Relaxed structures from a DFT study of Cr at the coincidence interface of Mo(110) with β-Si3N4(0001)

They can include metastable forms and reference structures, such as a clean host or a free molecule. Learned potentials proposed many of the starting structures, and made any amorphous part.

A periodic cell (CrMo89N64Si48, net moment 1.2 μB), relaxed in r2SCAN with the first 43 atoms held:
202
Lattice="0 7.7175 0 -13.6428 0 0 -1.589 -1.1952 25.0863" pbc="T T T"
Mo -8.42 0.877 0.298
Mo -11.044 1.123 0.42
Mo -5.679 1.087 0.377
Mo -12.134 3.573 0.398
Mo -6.43 3.648 0.365
Mo -1.152 3.65 0.389
Mo -9.145 3.692 0.401
Mo -12.894 6.326 0.419
Mo -1.97 6.362 0.403
Mo -0.095 1.065 0.539
Mo -3.803 3.901 0.468
Mo -4.747 6.328 0.488
Mo -2.956 1.171 0.599
Mo -10.226 6.048 0.669
Mo -7.429 6.262 0.733
N -11.529 1.501 22.033
N -2.222 1.028 22.066
N -6.637 1.457 22.091
Si -14.833 2.458 22.116
N -9.056 4.964 22.099
N -4.761 5.199 22.065
N -13.46 5.405 22.12
Si -10.848 -0.092 22.189
Si -8.401 1.648 22.213
Si -4.013 3.615 22.18
N -2.261 3.849 22.215
Si -1.586 5.47 22.223
Si -7.99 6.339 22.232
N -9.079 0.025 22.329
N -4.514 -0.034 23.431
Si -12.052 2.371 23.426
N -13.751 2.521 23.428
Si -2.784 0.249 23.51
Si -5.623 1.343 23.496
Si -12.49 5.491 23.542
Si -5.175 6.053 23.508
N -11.491 -0.788 23.635
N -8.998 2.539 23.582
N -4.45 2.666 23.573
N -11.335 4.028 23.596
Si -9.538 4.213 23.588
N -6.906 6.341 23.62
N -2.11 6.243 23.74
Mo -10.157 2.353 2.581
Mo -7.411 2.397 2.605
Mo -0.173 4.971 2.606
Mo -11.987 7.512 2.646
Mo -6.503 -0.11 2.722
Mo -12.906 2.388 2.703
Mo -4.705 2.435 2.679
Mo -1.977 2.442 2.662
Mo -11.082 4.907 2.687
Mo -8.314 4.921 2.747
Mo -5.596 4.963 2.728
Mo -2.886 5.007 2.681
Mo -9.251 7.544 2.687
Mo -1.075 7.534 2.675
Mo -3.812 7.553 2.683
Mo -13.81 1.11 4.896
Mo -11.075 1.094 4.903
Mo -8.358 1.102 4.892
Mo -5.609 1.115 4.896
Mo -2.885 1.113 4.916
Mo -11.996 3.659 4.898
Mo -9.255 3.656 4.893
Mo -6.517 3.668 4.917
Mo -3.784 3.688 4.919
Mo -1.073 3.695 4.915
Mo -12.897 6.245 4.895
Mo -10.178 6.241 4.902
Mo -7.436 6.249 4.926
Mo -4.71 6.249 4.924
Mo -1.977 6.259 4.916
Mo -11.995 -0.184 7.126
Mo -9.253 -0.18 7.121
Mo -6.52 -0.183 7.15
Mo -1.079 -0.175 7.147
Mo -12.904 2.396 7.133
Mo -10.169 2.387 7.111
Mo -7.423 2.396 7.126
Mo -4.698 2.399 7.137
Mo -1.988 2.403 7.148
Mo -11.079 4.952 7.131
Mo -8.351 4.961 7.122
Mo -3.791 -0.176 7.156
Mo -13.812 4.962 7.156
Mo -5.6 4.968 7.153
Mo -2.889 4.978 7.167
Mo -11.085 1.12 9.326
Mo -8.343 1.107 9.317
Mo -5.644 1.054 9.34
Mo -6.537 3.68 9.321
Mo -12.887 6.249 9.342
Mo -2.917 1.088 9.392
Mo -13.839 1.158 9.372
Mo -11.959 3.654 9.384
Mo -9.231 3.653 9.353
Mo -3.804 3.683 9.419
Mo -1.089 3.695 9.401
Mo -10.164 6.213 9.357
Mo -7.433 6.226 9.354
Mo -4.733 6.235 9.439
Mo -2.009 6.264 9.432
Mo -9.191 -0.14 11.406
Mo -4.819 2.389 11.432
Mo -12.014 -0.151 11.47
Cr -7.403 2.402 11.482
Mo -8.318 4.831 11.548
Mo -13.591 4.962 11.5
Mo -1.051 -0.176 11.55
Mo -6.504 -0.099 11.608
Mo -10.201 2.333 11.58
Mo -12.898 2.351 11.59
Mo -10.967 5.027 11.601
Mo -5.694 5.029 11.642
Mo -2.1 2.27 11.727
Mo -2.877 4.998 11.668
Mo -3.813 -0.091 11.788
N -2.353 0.677 13.135
N -11.546 1.415 13.353
N -6.748 1.389 13.367
N -2.351 3.651 13.365
Si -8.504 1.632 13.517
Si -4.091 3.53 13.505
N -9.131 4.985 13.514
N -4.656 5.192 13.491
Si -1.336 6.105 13.468
Si -10.874 -0.284 13.575
N -9.135 -0.023 13.65
Si -14.296 3.35 13.588
Si -8.002 6.332 13.56
N -13.657 5.002 13.789
N -4.594 0.024 14.691
Si -2.833 0.259 14.803
Si -5.695 1.416 14.8
N -11.354 3.854 14.84
Si -12.035 2.227 14.854
Si -9.603 4.075 14.893
Si -5.243 6.102 14.851
N -13.776 2.466 14.978
N -8.89 2.483 14.981
N -4.606 2.778 14.972
Si -12.428 5.22 15.009
N -7 6.269 14.978
N -2.031 6.44 14.997
N -11.437 6.66 15.02
N -2.322 1.089 16.281
N -11.581 1.403 16.337
N -6.621 1.429 16.316
Si -1.221 2.46 16.33
N -2.268 3.884 16.283
N -4.765 5.286 16.335
Si -10.85 -0.195 16.423
N -9.092 -0.007 16.391
Si -8.379 1.61 16.392
Si -4.037 3.677 16.354
N -9.107 4.9 16.369
N -13.424 5.304 16.442
Si -1.544 5.492 16.377
Si -8.033 6.296 16.4
N -4.563 0.018 17.727
Si -2.805 0.215 17.742
Si -5.613 1.436 17.755
Si -12.107 2.27 17.762
N -13.879 2.411 17.779
N -8.858 2.472 17.831
N -4.55 2.847 17.798
N -11.385 3.881 17.795
Si -9.617 4.065 17.81
Si -5.278 6.122 17.779
N -7.043 6.284 17.837
N -2.045 6.338 17.817
Si -12.429 5.301 17.859
N -11.363 6.708 17.869
N -2.286 1.034 19.201
N -11.6 1.442 19.211
N -6.596 1.464 19.215
Si -1.226 2.447 19.218
Si -4.032 3.673 19.249
N -2.271 3.869 19.237
N -9.096 4.908 19.25
N -4.792 5.267 19.221
Si -10.838 -0.149 19.292
N -9.079 0.025 19.315
Si -8.36 1.635 19.28
N -13.431 5.347 19.285
Si -1.561 5.483 19.276
Si -8.034 6.318 19.291
Si -2.8 0.192 20.647
Si -12.1 2.322 20.624
N -13.866 2.45 20.641
N -11.357 -0.963 20.746
N -4.561 0.004 20.673
Si -5.608 1.429 20.658
N -8.859 2.482 20.723
N -4.523 2.815 20.688
N -11.38 3.933 20.714
Si -9.602 4.088 20.702
Si -12.427 5.353 20.709
Si -5.279 6.105 20.668
N -7.037 6.311 20.729
N -2.073 6.306 20.73

A periodic cell (CrMo89N64Si48, net moment 0.9 μB), relaxed in r2SCAN with the first 43 atoms held:
202
Lattice="0 7.7175 0 -13.6428 0 0 -1.589 -1.1952 25.0863" pbc="T T T"
Mo -8.42 0.877 0.298
Mo -11.044 1.123 0.42
Mo -5.679 1.087 0.377
Mo -12.134 3.573 0.398
Mo -6.43 3.648 0.365
Mo -1.152 3.65 0.389
Mo -9.145 3.692 0.401
Mo -12.894 6.326 0.419
Mo -1.97 6.362 0.403
Mo -0.095 1.065 0.539
Mo -3.803 3.901 0.468
Mo -4.747 6.328 0.488
Mo -2.956 1.171 0.599
Mo -10.226 6.048 0.669
Mo -7.429 6.262 0.733
N -11.529 1.501 22.033
N -2.222 1.028 22.066
N -6.637 1.457 22.091
Si -14.833 2.458 22.116
N -9.056 4.964 22.099
N -4.761 5.199 22.065
N -13.46 5.405 22.12
Si -10.848 -0.092 22.189
Si -8.401 1.648 22.213
Si -4.013 3.615 22.18
N -2.261 3.849 22.215
Si -1.586 5.47 22.223
Si -7.99 6.339 22.232
N -9.079 0.025 22.329
N -4.514 -0.034 23.431
Si -12.052 2.371 23.426
N -13.751 2.521 23.428
Si -2.784 0.249 23.51
Si -5.623 1.343 23.496
Si -12.49 5.491 23.542
Si -5.175 6.053 23.508
N -11.491 -0.788 23.635
N -8.998 2.539 23.582
N -4.45 2.666 23.573
N -11.335 4.028 23.596
Si -9.538 4.213 23.588
N -6.906 6.341 23.62
N -2.11 6.243 23.74
Mo -10.155 2.356 2.581
Mo -7.41 2.401 2.604
Mo -0.17 4.975 2.608
Mo -11.983 7.516 2.647
Mo -6.501 -0.107 2.722
Mo -12.903 2.393 2.701
Mo -4.703 2.439 2.678
Mo -1.973 2.445 2.661
Mo -11.079 4.911 2.687
Mo -8.313 4.925 2.748
Mo -5.595 4.967 2.728
Mo -2.883 5.011 2.681
Mo -9.248 7.548 2.685
Mo -1.071 7.537 2.675
Mo -3.809 7.555 2.683
Mo -13.804 1.115 4.895
Mo -11.072 1.101 4.901
Mo -8.354 1.111 4.894
Mo -5.606 1.123 4.896
Mo -2.881 1.119 4.915
Mo -11.99 3.665 4.901
Mo -9.252 3.664 4.896
Mo -6.515 3.678 4.917
Mo -3.778 3.694 4.915
Mo -1.066 3.699 4.913
Mo -12.892 6.251 4.894
Mo -10.172 6.251 4.905
Mo -7.434 6.257 4.926
Mo -4.706 6.257 4.923
Mo -1.971 6.264 4.916
Mo -11.984 -0.172 7.13
Mo -9.251 -0.166 7.121
Mo -6.517 -0.173 7.147
Mo -3.78 -0.168 7.149
Mo -1.066 -0.164 7.145
Mo -12.894 2.406 7.136
Mo -10.16 2.399 7.119
Mo -7.421 2.411 7.126
Mo -4.696 2.411 7.136
Mo -1.977 2.411 7.147
Mo -11.078 4.965 7.13
Mo -8.352 4.975 7.126
Mo -13.802 4.973 7.157
Mo -5.594 4.981 7.151
Mo -2.878 4.989 7.164
Mo -11.076 1.13 9.334
Mo -8.327 1.132 9.327
Mo -5.625 1.061 9.319
Mo -6.549 3.717 9.322
Mo -12.874 6.257 9.346
Mo -2.895 1.095 9.376
Mo -13.825 1.166 9.375
Mo -11.949 3.67 9.392
Mo -9.251 3.682 9.357
Mo -3.787 3.702 9.397
Mo -1.072 3.706 9.404
Mo -10.151 6.227 9.369
Mo -7.435 6.242 9.356
Mo -4.728 6.249 9.44
Mo -1.997 6.273 9.433
Mo -9.18 -0.141 11.399
Mo -4.76 2.424 11.371
Mo -12.005 -0.14 11.48
Mo -7.389 2.43 11.502
Cr -8.296 4.834 11.548
Mo -13.579 4.974 11.503
Mo -1.039 -0.173 11.553
Mo -6.504 -0.101 11.624
Mo -12.871 2.364 11.59
Mo -10.159 2.368 11.591
Mo -10.905 5.047 11.644
Mo -2.081 2.277 11.728
Mo -2.876 5.005 11.669
Mo -5.687 5.051 11.657
Mo -3.797 -0.059 11.765
N -2.348 0.675 13.139
N -6.784 1.325 13.445
N -11.545 1.393 13.35
N -2.356 3.643 13.364
N -9.183 4.941 13.428
Si -4.101 3.505 13.497
N -4.655 5.174 13.491
Si -1.349 6.093 13.468
Si -8.018 6.269 13.516
Si -10.888 -0.326 13.579
Si -8.522 1.561 13.575
Si -14.298 3.347 13.59
N -9.156 -0.08 13.651
N -13.662 4.998 13.79
N -4.599 0.004 14.706
Si -2.838 0.247 14.806
Si -5.7 1.391 14.829
Si -12.042 2.209 14.849
N -11.365 3.837 14.833
Si -5.255 6.083 14.847
Si -9.614 4.055 14.861
N -13.782 2.455 14.975
N -8.914 2.459 14.999
N -4.613 2.76 14.972
Si -12.438 5.202 15.014
N -7.021 6.22 14.951
N -2.033 6.431 14.999
N -11.448 6.642 15.031
N -2.327 1.079 16.282
N -11.589 1.39 16.337
N -6.627 1.415 16.339
Si -1.227 2.45 16.329
N -2.275 3.874 16.283
N -9.118 4.885 16.343
N -4.775 5.273 16.333
Si -10.856 -0.207 16.425
N -9.097 -0.02 16.392
Si -8.384 1.597 16.409
Si -4.044 3.664 16.352
N -13.432 5.289 16.447
Si -1.551 5.481 16.379
Si -8.041 6.278 16.383
N -4.567 0.009 17.733
Si -2.809 0.207 17.744
Si -5.615 1.427 17.768
Si -12.112 2.262 17.759
N -13.884 2.403 17.778
N -8.863 2.467 17.839
N -4.552 2.838 17.801
N -11.39 3.873 17.79
Si -9.623 4.059 17.798
Si -5.284 6.113 17.776
N -7.05 6.272 17.824
N -2.049 6.331 17.818
Si -12.434 5.293 17.861
N -11.367 6.699 17.873
N -2.289 1.029 19.201
N -11.603 1.437 19.21
N -6.598 1.459 19.224
Si -1.229 2.442 19.218
Si -4.034 3.668 19.25
N -2.273 3.864 19.238
N -9.101 4.905 19.24
N -4.797 5.261 19.22
Si -10.841 -0.154 19.292
N -9.081 0.022 19.315
Si -8.362 1.632 19.287
N -13.434 5.342 19.287
Si -1.564 5.478 19.277
Si -8.037 6.314 19.283
Si -2.801 0.19 20.648
Si -12.101 2.32 20.623
N -13.867 2.447 20.641
N -11.358 -0.965 20.747
N -4.562 0.001 20.675
Si -5.608 1.426 20.662
N -8.861 2.482 20.725
N -4.523 2.812 20.69
N -11.381 3.931 20.712
Si -9.603 4.088 20.698
Si -12.428 5.351 20.709
Si -5.281 6.102 20.667
N -7.04 6.308 20.724
N -2.075 6.304 20.731

A periodic cell (CrMo89N64Si48, net moment 2.6 μB), relaxed in r2SCAN with the first 43 atoms held:
202
Lattice="0 7.7175 0 -13.6428 0 0 -1.589 -1.1952 25.0863" pbc="T T T"
Mo -8.42 0.877 0.298
Mo -11.044 1.123 0.42
Mo -5.679 1.087 0.377
Mo -12.134 3.573 0.398
Mo -6.43 3.648 0.365
Mo -1.152 3.65 0.389
Mo -9.145 3.692 0.401
Mo -12.894 6.326 0.419
Mo -1.97 6.362 0.403
Mo -0.095 1.065 0.539
Mo -3.803 3.901 0.468
Mo -4.747 6.328 0.488
Mo -2.956 1.171 0.599
Mo -10.226 6.048 0.669
Mo -7.429 6.262 0.733
N -11.529 1.501 22.033
N -2.222 1.028 22.066
N -6.637 1.457 22.091
Si -14.833 2.458 22.116
N -9.056 4.964 22.099
N -4.761 5.199 22.065
N -13.46 5.405 22.12
Si -10.848 -0.092 22.189
Si -8.401 1.648 22.213
Si -4.013 3.615 22.18
N -2.261 3.849 22.215
Si -1.586 5.47 22.223
Si -7.99 6.339 22.232
N -9.079 0.025 22.329
N -4.514 -0.034 23.431
Si -12.052 2.371 23.426
N -13.751 2.521 23.428
Si -2.784 0.249 23.51
Si -5.623 1.343 23.496
Si -12.49 5.491 23.542
Si -5.175 6.053 23.508
N -11.491 -0.788 23.635
N -8.998 2.539 23.582
N -4.45 2.666 23.573
N -11.335 4.028 23.596
Si -9.538 4.213 23.588
N -6.906 6.341 23.62
N -2.11 6.243 23.74
Mo -10.16 2.356 2.578
Mo -7.415 2.398 2.605
Mo -0.172 4.974 2.603
Mo -11.986 7.514 2.644
Mo -6.504 -0.108 2.718
Mo -12.907 2.39 2.699
Mo -4.708 2.438 2.675
Mo -1.977 2.446 2.656
Mo -11.083 4.908 2.684
Mo -8.316 4.922 2.746
Mo -5.599 4.965 2.725
Mo -2.886 5.01 2.678
Mo -9.252 7.546 2.683
Mo -1.075 7.536 2.672
Mo -3.814 7.555 2.68
Mo -13.814 1.113 4.885
Mo -11.077 1.096 4.899
Mo -8.359 1.108 4.882
Mo -5.614 1.119 4.891
Mo -2.888 1.116 4.908
Mo -11.997 3.662 4.895
Mo -9.26 3.66 4.889
Mo -6.521 3.672 4.91
Mo -3.787 3.691 4.91
Mo -1.073 3.695 4.907
Mo -12.898 6.246 4.888
Mo -10.179 6.247 4.901
Mo -7.442 6.254 4.923
Mo -4.715 6.254 4.916
Mo -1.98 6.261 4.907
Mo -12.005 -0.174 7.117
Mo -9.263 -0.181 7.122
Mo -6.527 -0.181 7.144
Mo -3.793 -0.17 7.138
Mo -1.075 -0.174 7.138
Mo -12.906 2.401 7.124
Mo -10.168 2.385 7.11
Mo -7.437 2.402 7.122
Mo -4.704 2.403 7.124
Mo -1.989 2.408 7.134
Mo -13.815 4.971 7.142
Mo -11.084 4.959 7.121
Mo -8.356 4.958 7.111
Mo -5.605 4.974 7.144
Mo -2.892 4.985 7.153
Mo -11.097 1.117 9.327
Mo -8.339 1.112 9.33
Mo -5.636 1.051 9.316
Mo -6.548 3.692 9.295
Mo -12.879 6.235 9.348
Mo -10.158 6.244 9.311
Mo -2.911 1.087 9.366
Mo -13.851 1.159 9.359
Mo -11.978 3.644 9.366
Mo -9.277 3.676 9.362
Mo -3.801 3.697 9.388
Mo -1.096 3.698 9.38
Mo -7.443 6.23 9.353
Mo -4.74 6.237 9.436
Mo -2.015 6.274 9.409
Mo -9.228 -0.169 11.41
Mo -4.767 2.429 11.367
Mo -1.049 -0.163 11.543
Mo -12.054 -0.102 11.475
Mo -7.417 2.407 11.501
Mo -13.689 4.985 11.468
Mo -6.499 -0.088 11.626
Mo -10.177 2.284 11.594
Mo -12.904 2.398 11.564
Mo -8.302 4.83 11.583
Cr -10.997 5.009 11.595
Mo -5.691 5.038 11.646
Mo -2.105 2.27 11.729
Mo -2.856 5.006 11.664
Mo -3.8 -0.072 11.759
N -2.349 0.678 13.138
N -11.56 1.409 13.341
N -2.363 3.65 13.363
N -6.797 1.324 13.454
Si -4.109 3.518 13.497
N -9.043 4.952 13.535
N -4.664 5.187 13.494
Si -1.333 6.116 13.473
Si -10.905 -0.3 13.566
Si -8.534 1.584 13.592
Si -14.303 3.362 13.583
Si -7.987 6.343 13.587
N -9.17 -0.056 13.669
N -13.656 5.007 13.782
N -4.588 0.019 14.711
Si -2.832 0.259 14.806
Si -5.701 1.398 14.833
Si -12.036 2.226 14.845
N -11.346 3.851 14.828
Si -9.593 4.071 14.904
Si -5.235 6.1 14.862
N -13.777 2.471 14.969
N -8.916 2.466 15.023
N -4.616 2.771 14.973
Si -12.43 5.209 15.004
N -6.988 6.282 15.002
N -2.028 6.441 15
N -11.443 6.649 15.018
N -2.319 1.088 16.282
N -11.587 1.397 16.33
N -6.623 1.426 16.347
Si -1.219 2.459 16.326
N -2.269 3.88 16.282
N -4.76 5.281 16.342
Si -10.852 -0.201 16.419
N -9.092 -0.014 16.405
Si -8.38 1.602 16.424
Si -4.038 3.669 16.354
N -9.103 4.897 16.378
N -13.424 5.294 16.44
Si -1.544 5.487 16.377
Si -8.029 6.293 16.414
N -4.56 0.016 17.736
Si -2.802 0.213 17.743
Si -5.61 1.434 17.772
Si -12.107 2.266 17.758
N -13.878 2.409 17.776
N -4.546 2.843 17.803
N -11.384 3.877 17.793
Si -9.618 4.063 17.818
Si -5.274 6.119 17.785
N -7.039 6.28 17.848
N -2.042 6.336 17.817
N -8.861 2.47 17.852
Si -12.429 5.297 17.858
N -11.364 6.704 17.868
N -2.283 1.032 19.201
N -11.601 1.439 19.209
N -6.595 1.463 19.228
Si -1.224 2.446 19.217
N -2.268 3.868 19.237
N -4.789 5.264 19.226
Si -10.838 -0.152 19.291
N -9.079 0.022 19.322
Si -8.359 1.632 19.294
Si -4.028 3.671 19.252
N -9.098 4.909 19.255
N -13.43 5.344 19.284
Si -1.56 5.482 19.276
Si -8.033 6.316 19.297
Si -2.798 0.191 20.647
Si -12.101 2.32 20.623
N -13.866 2.448 20.641
N -11.358 -0.964 20.746
N -4.559 0.003 20.676
Si -5.605 1.428 20.664
N -8.861 2.483 20.729
N -4.52 2.813 20.691
N -11.381 3.931 20.714
Si -9.604 4.087 20.705
Si -12.427 5.352 20.708
Si -5.277 6.105 20.67
N -7.035 6.31 20.733
N -2.072 6.306 20.73

A periodic cell (CrMo89N64Si48, net moment 1.8 μB), relaxed in r2SCAN with the first 43 atoms held:
202
Lattice="0 7.7175 0 -13.6428 0 0 -1.589 -1.1952 25.0863" pbc="T T T"
Mo -8.42 0.877 0.298
Mo -11.044 1.123 0.42
Mo -5.679 1.087 0.377
Mo -12.134 3.573 0.398
Mo -6.43 3.648 0.365
Mo -1.152 3.65 0.389
Mo -9.145 3.692 0.401
Mo -12.894 6.326 0.419
Mo -1.97 6.362 0.403
Mo -0.095 1.065 0.539
Mo -3.803 3.901 0.468
Mo -4.747 6.328 0.488
Mo -2.956 1.171 0.599
Mo -10.226 6.048 0.669
Mo -7.429 6.262 0.733
N -11.529 1.501 22.033
N -2.222 1.028 22.066
N -6.637 1.457 22.091
Si -14.833 2.458 22.116
N -9.056 4.964 22.099
N -4.761 5.199 22.065
N -13.46 5.405 22.12
Si -10.848 -0.092 22.189
Si -8.401 1.648 22.213
Si -4.013 3.615 22.18
N -2.261 3.849 22.215
Si -1.586 5.47 22.223
Si -7.99 6.339 22.232
N -9.079 0.025 22.329
N -4.514 -0.034 23.431
Si -12.052 2.371 23.426
N -13.751 2.521 23.428
Si -2.784 0.249 23.51
Si -5.623 1.343 23.496
Si -12.49 5.491 23.542
Si -5.175 6.053 23.508
N -11.491 -0.788 23.635
N -8.998 2.539 23.582
N -4.45 2.666 23.573
N -11.335 4.028 23.596
Si -9.538 4.213 23.588
N -6.906 6.341 23.62
N -2.11 6.243 23.74
Mo -10.156 2.358 2.579
Mo -7.409 2.402 2.604
Mo -0.17 4.976 2.605
Mo -11.984 7.517 2.646
Mo -6.5 -0.105 2.719
Mo -12.904 2.393 2.7
Mo -4.702 2.439 2.676
Mo -1.972 2.446 2.66
Mo -11.081 4.91 2.686
Mo -8.313 4.926 2.747
Mo -5.593 4.968 2.726
Mo -2.882 5.011 2.679
Mo -9.249 7.549 2.683
Mo -1.072 7.538 2.673
Mo -3.808 7.556 2.682
Mo -13.806 1.118 4.893
Mo -11.074 1.104 4.901
Mo -8.355 1.111 4.885
Mo -5.604 1.122 4.893
Mo -2.879 1.12 4.913
Mo -11.993 3.669 4.897
Mo -9.253 3.666 4.891
Mo -6.513 3.677 4.912
Mo -3.777 3.695 4.913
Mo -1.068 3.7 4.912
Mo -12.893 6.252 4.892
Mo -10.174 6.253 4.901
Mo -7.432 6.258 4.92
Mo -4.705 6.257 4.917
Mo -1.971 6.266 4.915
Mo -11.996 -0.172 7.125
Mo -9.248 -0.17 7.113
Mo -6.515 -0.168 7.14
Mo -3.775 -0.164 7.147
Mo -1.068 -0.163 7.142
Mo -12.903 2.407 7.136
Mo -10.163 2.396 7.108
Mo -7.42 2.412 7.116
Mo -4.686 2.411 7.128
Mo -1.977 2.416 7.145
Mo -11.082 4.965 7.124
Mo -8.351 4.974 7.116
Mo -5.585 4.982 7.146
Mo -13.806 4.974 7.154
Mo -2.877 4.993 7.163
Mo -11.079 1.131 9.321
Mo -8.33 1.127 9.318
Mo -5.624 1.064 9.313
Mo -9.249 3.68 9.332
Mo -6.534 3.708 9.294
Mo -7.424 6.241 9.349
Mo -12.881 6.261 9.341
Mo -2.904 1.098 9.387
Mo -13.846 1.174 9.383
Mo -11.957 3.67 9.38
Mo -3.774 3.7 9.402
Mo -1.074 3.707 9.419
Mo -10.164 6.235 9.351
Mo -4.727 6.254 9.422
Mo -1.991 6.276 9.435
Mo -9.185 -0.142 11.4
Mo -4.784 2.426 11.363
Mo -12.025 -0.12 11.478
Mo -7.41 2.424 11.493
Mo -13.584 4.989 11.514
Mo -1.044 -0.158 11.574
Mo -6.481 -0.086 11.626
Mo -10.184 2.349 11.586
Mo -12.86 2.379 11.565
Mo -8.316 4.843 11.55
Mo -10.961 5.053 11.604
Mo -3.79 -0.04 11.715
Mo -2.885 5.008 11.656
Mo -5.654 5.052 11.653
Cr -2.164 2.232 11.863
N -2.372 0.678 13.134
N -11.547 1.401 13.344
N -2.345 3.605 13.31
N -6.787 1.324 13.448
Si -14.285 3.32 13.542
Si -4.093 3.493 13.498
N -9.153 4.982 13.514
N -4.654 5.157 13.51
Si -1.369 6.075 13.469
Si -10.894 -0.314 13.575
Si -8.524 1.59 13.582
Si -8.015 6.323 13.573
N -9.164 -0.047 13.657
N -13.675 4.993 13.787
N -4.605 -0.001 14.724
Si -2.849 0.249 14.798
Si -5.701 1.385 14.835
Si -12.048 2.214 14.845
N -11.369 3.843 14.838
Si -9.62 4.069 14.899
Si -5.247 6.079 14.859
N -13.786 2.451 14.958
N -8.915 2.473 15.012
N -4.606 2.749 14.974
Si -12.448 5.205 15.008
N -7.01 6.248 14.985
N -2.046 6.429 14.996
N -11.454 6.646 15.024
N -2.327 1.077 16.277
N -11.591 1.393 16.333
N -6.631 1.42 16.345
Si -1.227 2.449 16.315
N -2.277 3.872 16.273
N -4.775 5.266 16.343
Si -10.86 -0.204 16.422
N -9.1 -0.016 16.397
Si -8.387 1.601 16.417
Si -4.044 3.658 16.354
N -9.119 4.893 16.373
N -13.437 5.291 16.444
Si -1.556 5.48 16.375
Si -8.041 6.285 16.406
N -4.567 0.008 17.737
Si -2.809 0.207 17.74
Si -5.616 1.426 17.771
Si -12.115 2.263 17.757
N -13.886 2.404 17.77
N -8.866 2.468 17.848
N -4.55 2.834 17.804
N -11.393 3.874 17.795
Si -9.627 4.06 17.816
Si -5.282 6.111 17.782
N -7.049 6.275 17.841
N -2.052 6.329 17.816
Si -12.437 5.294 17.859
N -11.371 6.701 17.87
N -2.287 1.028 19.199
N -11.606 1.437 19.209
N -6.599 1.459 19.228
Si -1.229 2.442 19.213
N -2.273 3.864 19.236
N -4.796 5.259 19.225
Si -10.843 -0.154 19.291
N -9.083 0.021 19.319
Si -8.363 1.63 19.291
Si -4.033 3.667 19.251
N -9.103 4.906 19.252
N -13.435 5.343 19.286
Si -1.565 5.478 19.276
Si -8.038 6.314 19.293
Si -2.8 0.19 20.646
Si -12.103 2.319 20.622
N -13.869 2.447 20.639
N -11.36 -0.964 20.747
N -4.561 0.002 20.677
Si -5.607 1.426 20.663
N -8.863 2.482 20.728
N -4.522 2.811 20.692
N -11.383 3.93 20.714
Si -9.606 4.087 20.704
Si -12.429 5.351 20.708
Si -5.28 6.103 20.669
N -7.038 6.309 20.73
N -2.075 6.304 20.731
